Computed values

[HSE06 on r²SCAN geometries] SiO2 [P3121], α-quartz structure, in biaxial tension in (11-20), equal strains in the plane, free along its normal (remark: past the first instability in r2SCAN; on a coarse k-mesh that may miss the band edges): energy gap E_g at the strain of maximum r2SCAN stress = 2.79 eV
[r²SCAN-D4/SMD//B3LYP-D4 with no outer waters] reaction [Au(H2O)2]⁺ + C2H4NO2⁻ ⇌ [Au(C2H4NO2)(H2O)] + H2O in water, ligand, in any protonation state: glycinate (remark: the same calculation in ωB97M-V/SMD missed its lab check; the method's mean absolute error on like measurements is 8.8 log units): log10 of the stability constant at 25 °C = 17.3
[r²SCAN with HSE06 band edges] ZrO2 [P42/nmc], interstitial Co (remark: a lower state may be missing; less sure for a partly filled d or f shell; the host's gap may be too narrow): transition level ε(1+/0) measured from the VBM = 4.90 eV, transition level ε(1+/0) measured down from the CBM = 0.80 eV, transition level ε(0/1-) measured from the VBM = 5.17 eV, transition level ε(0/1-) measured down from the CBM = 0.54 eV
[DFT (PBEsol)] Y-doped, O-deficient tetragonal ZrO2 (P42/nmc) with Y on 6.25% of cation sites and compensating vacancies on 1.56% of O sites, polar-phase (001) in-plane lattice, ε_∥ = +2%, this phase in its lowest-energy epitaxial orientation, single quasirandom Zr30Y2O63 supercell (remark: the same calculation in r2SCAN+rVV10 missed its lab check; the tetragonal cell is distorted, and is tetragonal only on average): mean static dielectric constant at fixed strain = 33.7, strain-clamped static relative permittivity normal to the film, fourfold axis perpendicular to the film normal = 32.7, ε_min^S (static, smallest principal value) = 19.5, intermediate principal clamped static permittivity ε^S = 32.0, largest principal static dielectric constant at fixed strain = 49.7
[r²SCAN + Boltzmann transport with a constant mean free path] MAX-phase Zr2InN, at the r2SCAN equilibrium geometry (remark: this method missed its lab check): 295 K ordinary Hall coeff. (low field, B along a, − for electrons, + for holes) = -2.55 ×10⁻¹⁰ m³/C, R_H (ordinary, B → 0, B ∥ c, T = 295 K, negative if electron-like) = -4.98 ×10⁻¹⁰ m³/C, direction-averaged ordinary low-field Hall coefficient R_H at 295 K (negative for electrons) = -3.36 ×10⁻¹⁰ m³/C
[HSE06 on r²SCAN geometries] amorphous phase of In-Ga-Zn-O with 3:1:2 cation stoichiometry, Zn atom (bonded to 4 O at 1.87 to 2.01 Å), quenched structure 5, no defects (remark: such values missed their lab check; a learned potential made the glass): ⁶⁷Zn quadrupolar coupling constant C_Q = -14.6 MHz
[PBEsol + harmonic transition-state theory on rescaled r²SCAN geometries and vibrations] hexagonal Ti [P63/mmc, no. 194], C_i migration, along the fastest axis, parallel to the (001) plane, CH4 and H2 partial pressures of 1 bar each, dilute-solution approximation, compound formation neglected (remark: the same calculation in r2SCAN missed its lab check on diffusivities; beyond the dilute limit, so only a formal value): common logarithm of the permeability coefficient in atoms per metre per second at 100 °C = 14.6, common logarithm of the permeability coefficient in atoms per metre per second at 400 °C = 20.5, common logarithm of the permeability coefficient in atoms per metre per second at 800 °C = 23.6
[ωB97M-V//ωB97X-D3(BJ)] gas-phase reaction CoCp(CO) + Si(NH2)4 → CoH(NHSi(NH2)3)Cp(CO), second reactant: a molecular model of an amino group; surface modeled: silicon nitride (remark: not checked against measurements): reaction enthalpy ΔH_r (298 K) = 58.7 kJ/mol, molar Gibbs energy change on reaction at 100 °C and a pressure of 1 bar = 129.0 kJ/mol, molar Gibbs energy change on reaction at 200 °C and a pressure of 1 bar = 148.7 kJ/mol, molar Gibbs energy change on reaction at 300 °C and a pressure of 1 bar = 168.4 kJ/mol, molar Gibbs energy change on reaction at 400 °C and a pressure of 1 bar = 188.0 kJ/mol
[HSE06 on r²SCAN geometries] amorphous gallium-zinc oxide (1:1 Ga:Zn), O vacancy (charge +1; the missing O was bonded to 2 Ga and 1 Zn; nearest metals Ga at 1.8 Å, Zn at 2.5 Å, Ga at 2.7 Å, Zn at 3.6 Å and Ga at 3.7 Å) (remark: not checked against measurements; a learned potential made the glass; this form is never the stable one in HSE06): rms width of the whole ESR spectrum from In, Ga and H hyperfine coupling = 142.1 mT, standard deviation of the full EPR spectrum due to In, Ga and H hyperfine splittings excluding the largest-contributing nucleus = 3.5 mT, effective fraction of the ~160-atom cell over which the spin is delocalised (participation ratio) = 0.018
[HSE06-D3(BJ)//r²SCAN+rVV10] clean silicon (001) surface with a 2×1 reconstruction, reaction BCl3(g) → BCl2* + Cl* (dissociative adsorption; the two halves go to neighbouring atoms of two dimers in one row) at whichever two nearby dimer atoms give the lowest path (bare Si and bare Si), surface supercell of 2.36 nm² (remark: not checked against measurements): ΔE_ads before reaction (negative if bound) = -1.28 eV, reaction energy for the lowest-energy site found, from separated reactants to product = -2.45 eV
[rev-vdW-DF2] orthorhombic Ru5Si3 [Pbam, no. 55]: V/N = 13.1 A^3/atom
[r²SCAN+rVV10] amorphous MoO3 slab with a surface OH density of 4.1 per nm², modeling the native oxide on molybdenum, reaction O-H* + HfCl4 → O-HfCl3* + HCl at a full inhibitor layer of acetic acid (bound by AcOH + OH* → C2H3O2* + H2O; 4.1 per nm²), less one molecule per cell,, supercell area of 1.46 nm² (remark: not checked against measurements; a structure isn't fully relaxed; one patch of a glass that a learned potential made; the reference layer relaxed to a lower form): reaction energy to the fully separated products, referenced to the separated reactants = -0.74 eV
[a mean-field microkinetic model on optB88-vdW//rev-vdW-DF2 (worse than guessing on published processes)] Rh deposition on an Rh(211) substrate by thermal ALD with sequential exposures to Rh(CH2CHCH2)3 and then NH3, doses: 10 Pa for 2 s then 100 Pa for 10 s, with 5 s purges (remark: this model missed its lab check; every site acts as a step edge in the model; the precursor already loosens a ligand as it lands; the model has no sink for the precursor's carbon, so any that stays limits growth; self-limited growth): net number of Rh atoms deposited per unit area per cycle at 400 °C = 1.6 atoms/nm²
[r²SCAN+rVV10] clean W(110), reaction AlMe2(OiPr) → AlC4H10O* + CH3* (AlMe2(OiPr) = isopropoxodimethylaluminium) at a full inhibitor layer of butanethiol (bound by BuSH → C4H9* + S* + ½ H2; 2.7 per nm²), less one molecule per cell,, supercell area of 1.48 nm²: q_Bader of the reacting W atom at the transition state = -0.17 e, q_Bader of the reacting Al atom at the transition state = 2.03 e, q_Bader of the reacting C atom at the transition state = -0.55 e
[binary-encounter-Bethe (BEB) theory on Hartree-Fock orbitals with an ωB97M-V threshold] gaseous SiI(OMe), name: iodo(methoxo)silicon (remark: not checked against measurements): peak total electron-impact ionisation cross-section = 12.6 Å², electron energy E_max at peak ionization cross section = 63 eV
[r²SCAN + Boltzmann transport] Al-terminated θ-CuAl2(001) with a flat, clean surface, lateral cell area of 144 Å² (remark: this method missed its lab check on pure metals): surface diffuseness 1 − p (0 = fully specular) = 0.179, slope of film resistivity versus inverse thickness per surface, thick-film limit = 3.56 μΩ cm nm, fraction of drift momentum lost in electron scattering, 1 - p, before relaxation (0 if specular) = 0.180, surface-scattering contribution to the resistivity–thickness product per surface, thick-film limit, for fully diffuse scattering (p = 0) = 19.90 μΩ cm nm
[transition-state theory on r²SCAN+rVV10] amorphous Ta2O5 with 4.7 OH per nm², reaction Hf(OiPr)4 → Hf(OiPr)3* + OiPr* (Hf(OiPr)4 = tetraisopropoxohafnium), 1.27 nm² cell, gas at 10 Pa (remark: this method missed its lab check on sticking probabilities; crowded by its periodic images; one patch of a glass that a learned potential made; the adsorbed molecule has a nearly broken bond; the saddle may be that of another motion; the slab has a lower form; with estimated vibrations): log10 of the first-order pre-exponential factor for reaction of the adsorbed species in s⁻¹ at 250 °C = 15.6, log10 of the rate constant from the adsorbed state in s⁻¹ at 250 °C = 5.2
[r2SCAN meta-GGA] cubic Ag [Fm-3m, no. 225], substitutional V on the Ag site at the (111) intrinsic stacking fault (remark: not checked against measurements): segregation energy at the site closest to the fault plane (negative = bound) = 0.022 eV, segregation energy at the lowest-energy site near the fault (negative = bound) = 0.002 eV
[PBEsol on r²SCAN+rVV10 geometries] MFM capacitor at V = 0 (film: Pca21 Hf0.5Zr0.5O2 (111), both electrodes: Ru (0001)), 6 cation planes thick, ordered alloy, hcp Ru strained to fit the film, abrupt single-domain model, polarization counted from cubic fluorite, with 1/2 O removed and 1/2 F added for each outermost cation at its top interface, polarized away from the top interface (remark: not checked against measurements): n-type Schottky barrier shift at the top interface with respect to the stoichiometric case = -0.21 eV
[r²SCAN ΔSCF] low-density amorphous structure of InGaZnO4 at 5.53 grams per cubic centimetre, Zn atom (with a share of the trapped electrons; neighbours O at 1.98, 2.05 and 2.07 Å; nearest metal In at 2.57 Å; 2.03 Å from the defect) at an O vacancy (charge 0; the missing O was bonded to 3 In and 1 Zn; nearest metals In at 1.7 Å, Zn at 2.0 Å, In at 2.5 Å, In at 2.9 Å and In at 2.9 Å) (remark: not checked against measurements; a learned potential made the glass): ΔBE(Zn 2p) relative to the Zn mean in the defect-free film = 0.07 eV
[PBEsol ΔSCF on r²SCAN+rVV10 geometries] β-Si3N4(0001) surface with 6.0 NH2 and 6.0 NH groups per nm², C atom (in C5H5Mg; bonded to H, 2 C and Mg; one of 2 alike) of the adsorbed product of the step N-H* + MgCp2 → N-Mg(C5H5)* + CpH, coverage 0.67 × 10¹⁴ cm⁻² (remark: not checked against measurements; the product may have lower forms): C 1s BE shift from Cp2Mg vapor (reference atom: C bonded to H, 2 C and Mg) = -2.24 eV
[PBEsol + Landauer transport] NiSi (MnP-type) (101) twin GB with F interstitials, solute coverage 0.99 atoms/nm² (remark: the same calculation in r2SCAN missed its lab check on pure metals' clean boundaries; a lower structure may exist; may not be converged): solute-induced increase in specific grain boundary resistance = 0.23 fΩ m², AR = 1.84 fΩ m², 1 − T̄ (T̄ = mean electron transmission probability) = 53.8 %, area-normalized Landauer conductance = 0.2923 ×10¹⁵ S/m²
[r²SCAN-D4/SMD//B3LYP-D4] HF-promoted aqueous hydrolysis of SiH3-Br at the Si-Br bond, with 3 extra explicit water molecules and 1 M etchant, via an associative route other than the lowest route identified (remark: this method missed its lab check): ΔG‡ at 25 °C (maximum rise in G from the reactants or any prior minimum) = 43.5 kJ/mol
[r2SCAN meta-GGA] hexagonal Re [P63/mmc, no. 194], substitutional Ru solute on the Re site at the (0001) deformation fault (I2) (remark: not checked against measurements): segregation energy at the site closest to the fault plane (negative = bound) = 0.151 eV, segregation energy at the lowest-energy site near the fault (negative = bound) = -0.019 eV
[transition-state theory on r²SCAN+rVV10 (no better than guessing on published processes)] clean Mo(110) compared with amorphous SiO2 with an OH density of 4.1 nm⁻², initial uptake of bis(cyclopentadienyl)ruthenium with no inhibitor, under 10 Pa of precursor (remark: this method missed its lab check on sticking probabilities; first steps on ideal surfaces, not a film's selectivity; one patch of a glass that a learned potential made; the slab has a lower form; this approach missed its lab check on selectivity; uptake on Mo(110) may be too high): decadic logarithm of the uptake rate ratio r(Mo(110))/r(SiO2) at 150 °C = 18.2, decadic logarithm of the uptake rate ratio r(Mo(110))/r(SiO2) at 250 °C = 14.6, decadic logarithm of the uptake rate ratio r(Mo(110))/r(SiO2) at 350 °C = 12.2
[r²SCAN + transition-state theory] O-vacancy defect in an a-In-Ga-O film composition of In:Ga = 1:1 (atomic), 180-atom cell, configuration 2 (remark: a learned potential made the glass; not checked against measurements; corrected for the glass's own relaxation): log10(D [cm²/s]) (q = +2, T = 100 °C) = -18.3, log10(D [cm²/s]) (q = +2, T = 200 °C) = -14.9, log10(D [cm²/s]) (q = +2, T = 300 °C) = -12.6, log10(D [cm²/s]) (q = +2, T = 400 °C) = -11.1
[ωB97M-V//ωB97X-D3(BJ)] gaseous GeMe2(NH2), name: amidodimethylgermanium: Ge-centred 4p character of the orbital holding the additional electron in the structurally relaxed anion = 53 %, Ge-centred 4s character of the orbital holding the additional electron in the structurally relaxed anion = 21 %, C-centred 2p character of the orbital holding the additional electron in the structurally relaxed anion = 10 %, H-centred 1s character of the orbital holding the additional electron in the structurally relaxed anion = 8 %, RMS radius of the excess-electron orbital in the relaxed anion = 2.0 angstrom
[r2SCAN meta-GGA] wurtzite Al0.67Sc0.33N with In on 16.7% of the cation sites, stress-free, one quasi-random Al24Sc16In8N48 cell (remark: the same calculation in r2SCAN+rVV10 missed its lab check): ion-clamped dielectric constant perpendicular to c = 5.29, electronic dielectric constant along [0001] = 5.56
[rev-vdW-DF2//r²SCAN+rVV10] TiO2(101) (anatase, initially bare) after HCl adsorption to a surface coverage of 3.4 per square nanometer, reaction HCl(g) → HCl(surface, split or whole), cell area 1.16 nm² (remark: not checked against measurements): mean energy change of the reaction on going from zero to this coverage = -1.02 eV, interval-averaged reaction energy (coverage from 2.6/nm² to the current coverage) = -1.07 eV
[HSE06 on r²SCAN geometries] amorphous phase of In-Ga-Zn-O with 5:1:6 cation stoichiometry, Zn atom (bonded to 3 O; 3.04 Å from the defect) at an O vacancy holding one H (charge -1; as H on metal; the missing O was bonded to 1 In, 1 Ga and 1 Zn; nearest metals Ga at 1.8 Å, Zn at 2.1 Å, In at 2.7 Å, In at 3.0 Å and Zn at 3.0 Å) (remark: such values missed their lab check; a learned potential made the glass; it may ionize in a larger cell; metals trap two of the electrons, and in HSE06 such forms are almost never as stable as charge +1; includes a lasting rearrangement of the glass): ⁶⁷Zn quadrupolar coupling constant C_Q = 33.7 MHz
[HSE06 + Boltzmann transport with a constant mean free path] orthorhombic KAu4Sn6 [Fddd, no. 70], structure optimized with r2SCAN, axes chosen so that c > b > a (remark: the same calculation in r2SCAN missed its lab check; so anisotropic that a polycrystal's value can lie far from the mean): 295 K ordinary Hall coeff. (low field, B along a, − for electrons, + for holes) = 12.7 ×10⁻¹⁰ m³/C, ordinary R_H at 295 K (H ∥ b, low-field limit, negative if electron-like) = 5.83 ×10⁻¹⁰ m³/C, R_H (ordinary, B → 0, B ∥ c, T = 295 K, negative if electron-like) = 6.45 ×10⁻¹⁰ m³/C, direction-averaged ordinary low-field Hall coefficient R_H at 295 K (negative for electrons) = 8.33 ×10⁻¹⁰ m³/C
[one-shot HSE06 on r²SCAN+rVV10 orbitals and geometries] freestanding ZrO2 membrane with (-111) faces and 6 cation layers, derived from the monoclinic P21/c polymorph, aluminum doping in the second cation plane, 2 Al in place of Zr plus 1 O vacancy per 44 Å², bare surfaces (remark: not checked against measurements; the k-mesh can miss a band edge): ionisation potential of the dopant-side surface = 7.39 eV, energy from the valence band maximum to the vacuum level at the far face = 7.60 eV, electron affinity of the surface near the dopants = 2.15 eV, EA (far face) = 2.35 eV, calculated band gap (counting any surface states) = 5.24 eV